Relaxed structures from a DFT study of these cases:
- cleavage on the (10-11) plane of Hf (P63/mmc)
- the (10-11) surface of Hf (P63/mmc); cut between atomic planes 2.02 Å apart

They can include metastable forms, forms that only their symmetry keeps from distorting, and reference structures, such as a clean host or a free molecule. Many lattices were held, and may come from another functional. Learned potentials proposed many of the starting structures, and made any amorphous part.

A slab (14 Hf atoms), relaxed in r2SCAN with the first 2 atoms held:
14
Lattice="3.1941 0 0 1.597 5.7464 0 0 0 27.5" pbc="T T F"
Hf 1.597 1.571 13.524
Hf 1.597 4.666 13.928
Hf 1.597 3.319 6.343
Hf 3.194 0.746 6.744
Hf 3.194 4.615 8.651
Hf 1.597 1.985 9.07
Hf 3.194 0.248 11.104
Hf 3.194 3.34 11.496
Hf 3.194 2.897 15.956
Hf 1.597 0.243 16.348
Hf 1.597 4.252 18.381
Hf 3.194 1.623 18.8
Hf 3.194 5.492 20.707
Hf 1.597 2.919 21.109

A slab (14 Hf atoms), relaxed in r2SCAN with the first 4 atoms held:
14
Lattice="3.1941 0 0 1.597 5.7464 0 0 0 29.1" pbc="T T F"
Hf 3.194 0.24 13.12
Hf 3.194 3.335 13.524
Hf 1.597 1.571 15.544
Hf 1.597 4.666 15.948
Hf 3.194 5.546 6.624
Hf 1.597 3.411 8.124
Hf 3.194 0.706 8.864
Hf 3.194 4.638 10.679
Hf 1.597 2.036 11.146
Hf 3.194 2.87 17.921
Hf 1.597 0.268 18.389
Hf 1.597 4.2 20.204
Hf 3.194 1.495 20.944
Hf 3.194 5.106 22.444

A slab (14 Hf atoms, net moment 1.6 μB), relaxed in r2SCAN with the first 2 atoms held:
14
Lattice="3.1941 0 0 1.597 5.7464 0 0 0 27.5" pbc="T T F"
Hf 1.597 1.571 13.524
Hf 1.597 4.666 13.928
Hf 1.602 3.345 6.342
Hf 3.199 0.751 6.725
Hf 3.198 4.626 8.651
Hf 1.6 1.988 9.059
Hf 3.196 0.248 11.103
Hf 3.196 3.342 11.496
Hf 3.192 2.895 15.956
Hf 1.594 0.243 16.348
Hf 1.593 4.25 18.393
Hf 3.189 1.612 18.8
Hf 3.189 5.487 20.726
Hf 1.591 2.892 21.109
